{"formula": "monoclinic ZrO2", "sg": "P21/c", "case": "N on O's site next to Ta on Zr's site, charge -1, spin 1/2, on the O site with 4 Zr at a mean 2.21 Å, about C1 symmetry, nucleus: O with 3 Zr at 2.15 to 2.28 Å and 1 Ta at 2.26 Å, 2.26 Å from the atom with the most spin", "xc": "r²SCAN on HSE06 geometries", "remark": "in a test radical the isotropic part was over 25% off the all-electron value", "isotropic ¹⁷O hyperfine constant A_iso [MHz]": -2.67, "¹⁷O dipolar hyperfine coupling T (A∥ = a_iso + 2T) [MHz]": -2.97}
{"formula": "m-HfO₂", "case": "F–Sc defect pair (F_O–Sc_Hf), charge +1, spin 1/2, on the O site with 3 Hf at a mean 2.08 Å, about C1 symmetry, nucleus: O with 3 Hf at 2.04 to 2.19 Å, 2.69 Å from the atom with the most spin", "xc": "HSE06", "isotropic ¹⁷O hyperfine constant A_iso [MHz]": -11.7, "¹⁷O dipolar hyperfine coupling T (A∥ = a_iso + 2T) [MHz]": -11.1, "e²qQ/h for ¹⁷O [MHz]": -1.61, "electric field gradient asymmetry parameter": 0.87, "Voronoi atomic spin population ρ [electrons]": 0.063, "spin-up minus spin-down s occupation in the atom's PAW sphere [electrons]": 0.002}
{"formula": "HfO₄Zr", "sg": "Pc", "case": "Al–W defect pair (Al_Hf–W_Hf), polar orthorhombic phase, Hf and Zr in alternate (001) planes, charge 0, spin 1/2, about C1 symmetry, nucleus: O with 1 W at 2.04 Å, 2 Zr at 2.15 to 2.34 Å and 1 Hf at 2.31 Å, 2.04 Å from the atom with the most spin", "xc": "DD-PBE0 on HSE06 geometries", "isotropic ¹⁷O hyperfine constant A_iso [MHz]": 0.31, "¹⁷O dipolar hyperfine coupling T (A∥ = a_iso + 2T) [MHz]": -5.17, "e²qQ/h for ¹⁷O [MHz]": -2.11, "Voronoi atomic spin population ρ [electrons]": 0.042}
{"formula": "alpha-Al₂O₃", "sg": "R3̄c", "case": "N–Zn defect pair (N_O–Zn_Al), charge 0, spin 1, about C1 symmetry, nucleus: O with 4 Al at 1.86 to 1.99 Å, 2.61 Å from the atom with the most spin", "xc": "r²SCAN on HSE06 geometries", "remark": "in a test radical the isotropic part was over 25% off the all-electron value", "isotropic ¹⁷O hyperfine constant A_iso [MHz]": -6.78, "¹⁷O dipolar hyperfine coupling T (A∥ = a_iso + 2T) [MHz]": -4.83}
{"formula": "β-Ga2O3", "sg": "C2/m", "case": "Ca on Ga's site next to Li on Ga's site, charge -2, spin 1/2, on the Ga site with 4 O at a mean 1.84 Å and the Ga site with 6 O at a mean 2.00 Å, about C1 symmetry, nucleus: O with 3 Ga at 1.84 to 1.96 Å, 2.76 Å from the atom with the most spin", "xc": "PBEsol on HSE06 geometries", "isotropic ¹⁷O hyperfine constant A_iso [MHz]": 0.06, "¹⁷O dipolar hyperfine coupling T (A∥ = a_iso + 2T) [MHz]": -3.06, "e²qQ/h for ¹⁷O [MHz]": 6.91, "Voronoi atomic spin population ρ [electrons]": 0.016}
{"formula": "MgO", "case": "Al–vacancy defect pair (Al_Mg–V_Mg), charge +1, spin 1, about C2v symmetry, nucleus: O with 6 Mg at 2.08 to 2.16 Å, 2.93 Å from the atom with the most spin, mean of 4 alike", "xc": "PBEsol on HSE06 geometries", "isotropic ¹⁷O hyperfine constant A_iso [MHz]": -0.61, "¹⁷O dipolar hyperfine coupling T (A∥ = a_iso + 2T) [MHz]": -3.14, "e²qQ/h for ¹⁷O [MHz]": -0.72, "Voronoi atomic spin population ρ [electrons]": 0.040}
{"formula": "HfO₄Si", "sg": "I4₁/amd", "case": "N–Si defect pair (N_O–Si_Hf), charge -2, spin 1/2, about C1 symmetry, nucleus: O with 2 Si at 1.65 to 1.79 Å and 1 Hf at 2.22 Å, 1.79 Å from the atom with the most spin", "xc": "PBEsol on HSE06 geometries", "isotropic ¹⁷O hyperfine constant A_iso [MHz]": -17.5, "¹⁷O dipolar hyperfine coupling T (A∥ = a_iso + 2T) [MHz]": -6.09, "e²qQ/h for ¹⁷O [MHz]": 3.71, "Voronoi atomic spin population ρ [electrons]": 0.036}
{"formula": "rutile O₂Ti", "case": "Ti-site Co, charge +1, spin 1, about C1 symmetry, nucleus: O with 3 Ti at 1.87 to 2.01 Å, 2.79 Å from the atom with the most spin", "xc": "r²SCAN on HSE06 geometries", "remark": "this charge is never the stable one; in a test radical the isotropic part was over 25% off the all-electron value", "isotropic ¹⁷O hyperfine constant A_iso [MHz]": -2.19, "¹⁷O dipolar hyperfine coupling T (A∥ = a_iso + 2T) [MHz]": -1.73}